orthorhombic ordered Mg₀.₂₅Cd₀.₂₅Zn₀.₅O (Amm2), -0.8% [010] uniaxial strain | DFT-PBEsol | longest Cd bond length in the first coordination shell 2.224 Å | mean transverse strain ε_trans 0.237 %
monoclinic MgCd₂CoO₄ (magnesium cadmium cobalt oxide) (Cm), -3% [001] uniaxial strain | DFT-PBEsol | longest Cd bond length in the first coordination shell 2.240 Å | mean transverse strain ε_trans 1.327 %
CdZnW2O8 (P2), -0.8% biaxial strain in the (100) plane | DFT-PBEsol | longest Cd bond length in the first coordination shell 2.328 Å | relative change in the (100) interplanar spacing 0.851 %
CdZrNi2In (Cmmm), +0.5% uniaxial strain along [001] | DFT-PBEsol | longest Cd bond length in the first coordination shell 2.727 Å
monoclinic Cd₅PbS₂Se₄ (Cm), -1.5% [010] uniaxial strain | DFT-r2SCAN | longest Cd bond length in the first coordination shell 2.711 Å | mean transverse strain ε_trans 0.500 %
monoclinic Ni₃Cd₃Te₄ (nickel cadmium telluride) (Pm), -2.4% (010) biaxial strain | DFT-PBEsol | longest Cd bond length in the first coordination shell 3.514 Å | relative change in the (010) interplanar spacing 1.877 %
monoclinic CdHg₂Te₃ (cadmium mercury telluride) (C2), +0.75% [100] uniaxial strain | DFT-PBEsol | longest Cd bond length in the first coordination shell 2.917 Å | mean transverse strain ε_trans -0.222 %
orthorhombic Cd₃Hg₃STe₅ (Pmmm) | DFT-r2SCAN | longest Cd bond length in the first coordination shell 3.131 Å
orthorhombic intermetallic Ag₅CdSn₂ (Pmm2), +2% [100] uniaxial strain | DFT-PBEsol | longest Cd bond length in the first coordination shell 3.106 Å | mean transverse strain ε_trans -0.884 %
orthorhombic RbYCdN₂ (rubidium yttrium cadmium nitride) (P222), +2.4% (100) biaxial strain | DFT-PBEsol | longest Cd bond length in the first coordination shell 2.383 Å | relative change in the (100) interplanar spacing -0.262 %
orthorhombic ordered Cd₀.₅Zn₀.₅S₀.₅Se₀.₅ (Pmm2) | DFT-PBEsol | longest Cd bond length in the first coordination shell 2.610 Å
monoclinic ordered Cd₀.₅Zn₀.₅S (Pm), +0.75% (001) biaxial strain | DFT-PBEsol | longest Cd bond length in the first coordination shell 2.537 Å | relative change in the (001) interplanar spacing -0.586 %